Relaxed structures from a DFT study of the reaction MoOCl4* → MoOCl3* + Cl* on Si-terminated Mo3Si(110) precovered with 5.9 CH3 per nm²

They can include metastable forms and reference structures, such as a clean host or a free molecule. Learned potentials proposed many of the starting structures, and made any amorphous part.

A slab (C8H24Mo48Si24), relaxed in rev-vdW-DF2 with the first 32 atoms held:
104
Lattice="11.9807 0 0 -3.9936 11.2955 0 0 0 25" pbc="T T F"
Si 5.99 0 6
Si 9.984 1.412 6
Si 1.997 2.824 6
Si 5.99 4.236 6
Si -1.997 5.648 6
Si 1.997 7.06 6
Si 5.99 8.472 6
Si -1.997 9.884 6
Mo 0.499 0.706 6.865
Mo 3.494 0.706 6.865
Mo -0.499 3.53 6.865
Mo 8.486 3.53 6.865
Mo 4.493 6.354 6.865
Mo 7.488 6.354 6.865
Mo 0.499 9.178 6.865
Mo 3.494 9.178 6.865
Mo 7.987 0.706 7.729
Mo 5.99 2.118 7.729
Mo 3.994 3.53 7.729
Mo 1.997 4.942 7.729
Mo 0 6.354 7.729
Mo -1.997 7.766 7.729
Mo 7.987 9.178 7.729
Mo 5.99 10.589 7.729
Mo 1.498 2.118 8.594
Mo 10.483 2.118 8.594
Mo 6.489 4.942 8.594
Mo 9.485 4.942 8.594
Mo 2.496 7.766 8.594
Mo 5.491 7.766 8.594
Mo -1.498 10.589 8.594
Mo 1.498 10.589 8.594
Si 4.003 1.404 9.439
Si 7.985 2.821 9.434
Si -0.008 4.238 9.44
Si 3.992 5.644 9.437
Si 7.992 7.053 9.44
Si 0.007 8.481 9.418
Si 3.983 9.89 9.439
Si 7.984 11.293 9.437
Mo 9.433 0.666 10.34
Mo 5.471 3.468 10.34
Mo 2.529 3.587 10.323
Mo 1.446 6.301 10.339
Mo -1.449 6.422 10.29
Mo -2.528 9.111 10.339
Mo 6.532 9.227 10.323
Mo 6.542 0.78 10.385
Mo 1.989 0.706 11.127
Mo 0.012 2.121 11.11
Mo 5.989 6.366 11.11
Mo 3.996 7.759 11.127
Mo 1.987 9.158 11.118
Mo -0.015 10.574 11.118
Mo 9.982 3.516 11.163
Mo 7.975 4.935 11.163
Mo 4.42 2.063 11.985
Mo 0.454 4.861 12.017
Mo 3.506 4.998 11.985
Mo 8.426 7.695 12.017
Mo -0.465 7.814 12.032
Mo 4.465 10.502 11.985
Mo 7.538 10.619 11.985
Mo 7.614 2.296 12.192
Si -1.943 5.724 12.676
Si 10.006 1.365 12.828
Si 2.013 2.839 12.845
Si 5.939 4.242 12.829
Si 1.998 7.046 12.83
Si 6 8.493 12.845
Si -2.01 9.88 12.83
Si 1.959 11.243 12.761
C 7.594 2.268 14.421
C 10.627 1.345 14.641
C 5.721 4.82 14.643
H 11.62 0.873 14.68
C 1.931 2.627 14.749
H 8.216 3.14 14.695
H 4.962 5.615 14.682
C 2.099 7.305 14.727
C 5.836 8.343 14.75
C -1.796 10.059 14.727
C 1.8 11.015 14.651
H 1.171 10.129 14.811
H 8.043 1.379 14.877
H 6.608 2.4 14.878
H 1.707 1.592 15.041
H 10.719 2.37 15.031
H 6.666 5.228 15.036
H 4.918 7.818 15.047
H 2.696 8.195 14.97
H -1.164 10.925 14.97
H 5.317 0.588 15.131
H 1.088 7.432 15.147
H -1.329 9.152 15.144
H 2.777 10.853 15.13
H 2.901 2.916 15.184
H 1.159 3.288 15.173
H 2.551 6.423 15.208
H 6.701 7.802 15.165
H 5.825 9.354 15.188
H -2.779 10.18 15.211
H 9.949 0.773 15.291
H 5.39 3.995 15.29
